Simulation summary

1. MoNi2Al(110) surface [P4/mmm], 7.6 Å thin film: r2SCAN surface energy per unit area 2.24 J m⁻²
2. In6GaP5As2 [Cm]: rMS-RPBEl theoretical widest DOS gap near the Fermi level E_F 0.225 eV, theoretical E_gap (HOMO-LUMO) 0.225 eV
3. TaMoNiAl [F-43m], substitutional Re impurity at the Mo site, 12.5% Re-doped: AM05 (remark: doubtful: the average over energy may be far from the value at the Fermi level itself, and can even change the other way) density of states within about 0.4 eV of the Fermi energy 0.651 states/eV per atom
4. CsRb4CuSb2 [R-3m]: HSE06 theoretical energy band gap 1.34 eV
5. Ba2Ir3RhGa10 [Cm]: r²SCAN+SOC (remark: doubtful: it includes the strain energy of another functional's geometry) mixing energy relative to BaIr2Ga5 and BaRh2Ga5 in the Immm structure -0.343 meV/atom
6. Fe4Pt3Ni [C2/m]: EAM (force field) G_VRH 46.68 GPa, Young's modulus (Voigt–Reuss–Hill average) 129.2 GPa, Hill-averaged Poisson ratio 0.384
7. Pb3ZnSTe3 [Amm2]: PET-OMat-S (machine-learned potential) bulk modulus B 29 GPa
8. Pt2CuAl(100) surface [I4/mmm], 8.0 Å thin film: HSE06 density of states within about 0.2 eV of the Fermi energy 0.319 states/eV per atom
9. Ti5Ga2Sn [Fmmm], Ge substituting for Sn, 1 in 4: r2SCAN substitutional energy -0.75 eV
10. Ni3In [P63/mmc], Al substituting for In, 1 in 6: PBEsol density of states within about 0.4 eV of the Fermi energy 1.149 states/eV per atom, electron spin polarization in an energy window around E_F -18.46 %, largest local magnetic moment (spin contribution) 0.181 μB
11. RaCa2As2(11-20) surface [P-3m1], 7.3 Å thin film: HISS theoretical energy band gap 1.27 eV
12. Pd2Au3CuSn6(110) surface [C2/m], 4.1 Å thin film: HSE06 (remark: doubtful: it includes the strain energy of another functional's geometry) surface energy per unit area 0.73 J m⁻²
13. Ru2Ta2C3 [P-1]: LDA density of states within about 0.4 eV of the Fermi energy 0.400 states/eV per atom
14. YCo2Ga2(100) surface [I4/mmm], 4.0 Å thin film: HSEsol density of states within about 0.2 eV of the Fermi energy 0.514 states/eV per atom, electron spin polarization in an energy window around E_F -11.99 %, largest local magnetic moment (spin contribution) 1.733 μB
15. Cu5AuAg2In6Sn2 [Fmm2]: SG4 (remark: doubtful) density of states within about 0.4 eV of the Fermi energy 0.318 states/eV per atom
16. Nb3Mo3CoAl [R3]: SOGGA density of states within about 0.4 eV of the Fermi energy 1.058 states/eV per atom, electron spin polarization in an energy window around E_F 1.85 %, largest local magnetic moment (spin contribution) 1.092 μB
17. Co3PdNi2 [P-6m2], neutral Co-site vacancy (next to 6 Co, 3 Ni and 3 Pd), supercell of 54 atoms: PBEsol density of states within about 0.4 eV of the Fermi energy 1.123 states/eV per atom, electron spin polarization in an energy window around E_F -68.07 %, largest local magnetic moment (spin contribution) 1.824 μB
18. WRuNi2 [I-4m2], substitutional Au impurity at the Ru site, 1 out of 8: r²SCAN+rVV10 density of states within about 0.4 eV of the Fermi energy 0.848 states/eV per atom
19. ordered AgBS1.5Se0.5 [C2], substitutional As impurity at the S site (site 2 of 2), 1 out of 12: mBEEF total magnetization of the cell 1 μB, largest local magnetic moment (spin contribution) 0.278 μB
20. Ba2FeBiO6(110) surface [Fm-3m], 11.7 Å thin film: r2SCAN (remark: not the ground state) net spin moment 0.30 μB/atom
21. ZrTaC2 [Pmmn]: r2SCAN cell volume per atom 12.0 Å³/atom
22. ordered Hg0.75Zn0.25Se(100) surface [I-42m], 9.0 Å thin film: HSE06 theoretical lowest direct bandgap 1.618 eV
23. LiTaCoGa [F-43m], (110) surface, 10.3 Å film: LDA (remark: doubtful: it includes the strain energy of another functional's geometry) surface energy per unit area 2.51 J m⁻²
24. Hf4ZnGaN2 [P-6m2], neutral Ga vacancy, 32-atom cell, from the pure elements: PET-OMat-S (machine-learned potential) E_f 2.60 eV